optB88-vdW//rev-vdW-DF2 gives the reaction Ru(MeCp)2* + O* → Ru(cyclo[C(CH2)CHCHCHCH])(MeCp)* + OH* on Ru(0001) precovered with 7.5 O per nm² (1.59 nm² cell) (remark: the same calculation in rev-vdW-DF2 missed its lab check on clean surfaces' barriers) a reaction barrier referenced to the separately adsorbed reactants of 1.47 eV.

optB88-vdW//rev-vdW-DF2 predicts that the reaction Ir(acac)(CO)2* + O* → Ir(acac)(CO)* + CO2* on Ir(111) precovered with 7.4 O per nm² (1.61 nm² cell, acac: acetylacetonate) (remark: the same calculation in rev-vdW-DF2 missed its lab check on clean surfaces' barriers; the barrier may be too low, as DFT didn't follow the whole path) has a reaction barrier referenced to the separately adsorbed reactants of 1.62 eV.

r²SCAN+rVV10//rev-vdW-DF2 predicts that the reaction Ni(Me-amd)2* + O* → Ni(Me-amd)* + CH3NC(CH3)(O)NCH3* on Ni(111) (Me-amd: N,N'-dimethylacetamidinate) (remark: the same calculation in rev-vdW-DF2 missed its lab check; its magnetic state may differ from rev-vdW-DF2's; only an estimate, as no saddle converged) has a reaction barrier referenced to the separately adsorbed reactants of 2.35 eV.

RPBE//rev-vdW-DF2 gives the reaction Mo(CH2CHCH2)Cp(CO)2* + O* → Mo(CH2CHCH2)(CO)2* + cyclo[CH(O)CHCHCHCH]* on Mo(321) precovered with 10.8 O per nm² (slab cell with a surface area of 1.67 nm²) (remark: an adsorbed state may be short-lived; it may split as it lands; the barrier may be far too high, as the path may not begin at the reactant's lowest pose; only an estimate, as no saddle converged) a reaction barrier referenced to the separately adsorbed reactants of 4.61 eV.

RPBE//rev-vdW-DF2 gives the reaction cyclo[CCHCH(O)CHCH]* + O* → cyclo[CCCHCH(O)CH]* + OH* on Rh(100) a reaction barrier referenced to the separately adsorbed reactants of 1.21 eV.

rev-vdW-DF2 gives the reaction ZrHF3* + H* → ZrF3* + H2* on Al-terminated D023-ZrAl3(110) (remark: this method missed its lab check; the saddle is mainly another motion than the bond's breaking) a reaction barrier referenced to the separately adsorbed reactants of 1.35 eV.

rev-vdW-DF2 predicts that the reaction Ni(tmeda)Cl2* + Al* → Ni(tmeda)Cl* + AlCl* on Al-terminated Ni2Al3(10-11) (tmeda: tetramethylethylenediamine) (remark: this method missed its lab check; the barrier may be too low, as DFT didn't follow the whole path) has a reaction barrier referenced to the separately adsorbed reactants of 0.53 eV.

r²SCAN+rVV10//rev-vdW-DF2 predicts that the reaction HfBr4* + SiI3* → HfBr3* + SiBrI3* on Si-terminated HfSi(210) (axes b < c < a) (remark: the same calculation in rev-vdW-DF2 missed its lab check; an adsorbate has partly split; close to its periodic image, so may depend on the cell's size; only an estimate, as no saddle converged; a reactant or product has no intact minimum) has a reaction barrier referenced to the separately adsorbed reactants of 0.58 eV.

optB88-vdW//rev-vdW-DF2 predicts that the elementary step H2* + Cl* → HCl* + H* on HfN(100) with mixed Hf/N termination (remark: the same calculation in rev-vdW-DF2 missed its lab check; freeing the products takes more than this barrier; the path's real top is probably higher; probably too high; only an estimate, as no saddle converged; a reactant or product has no intact minimum) has a reaction barrier referenced to the separately adsorbed reactants of 1.89 eV.

rev-vdW-DF2 gives Zn(C2H5)* + WOF4* → Zn(C2H5)F* + WOF3* on W(110) (remark: this method missed its lab check; a lower path, on which other bonds change too, may exist; only an estimate, as no saddle converged) a reaction barrier referenced to the separately adsorbed reactants of 1.16 eV.

r²SCAN+rVV10//rev-vdW-DF2 predicts that the reaction Co(Me-amd)* + H* → Co* + HMe-amd* on Co/Si-terminated CoSi2(110) (HMe-amd: N,N'-dimethylacetamidine, Me-amd: N,N'-dimethylacetamidinate) (remark: the same calculation in rev-vdW-DF2 missed its lab check) has a reaction barrier referenced to the separately adsorbed reactants of 1.15 eV.

r²SCAN+rVV10//rev-vdW-DF2 gives the reaction NiCp(NO)* + H* → Ni(NO)* + CpH* on Ni-terminated δ-Ni2Si(100) (axes b < a < c) precovered with 7.6 H per nm² (slab cell with a surface area of 1.05 nm²) (remark: the same calculation in rev-vdW-DF2 missed its lab check on clean surfaces' barriers; the layer rearranges into a higher form than its reference, and a lower one may exist; the surface itself rearranges; the barrier may be too low, as DFT didn't follow the whole path; DFT didn't follow the whole path) a reaction barrier referenced to the separately adsorbed reactants of 0.79 eV.

rev-vdW-DF2 gives WCl5* + Si* → WCl4* + SiCl* on tetragonal WSi2(112) (Si termination, precovered with 14.5 Si per nm²) (slab cell with a surface area of 1.24 nm²) (remark: this method missed its lab check on clean surfaces' barriers; the barrier may be too high, as the path starts above the reactants' lowest state; the surface itself rearranges; the search may have missed a lower arrangement of the layer; the path may rise further; only an estimate, as no saddle converged; further bonds break past the saddle) a reaction barrier referenced to the separately adsorbed reactants of 1.67 eV.

rev-vdW-DF2 gives the surface reaction Ti(CH3)2* + H* → Ti(CH3)* + CH4* on an Si/Ti-terminated C54-TiSi2(131) slab in the a < b < c axis setting (remark: this method missed its lab check; the saddle is only one stage's, and another may be higher; DFT didn't follow the whole path) a reaction barrier referenced to the separately adsorbed reactants of 1.36 eV.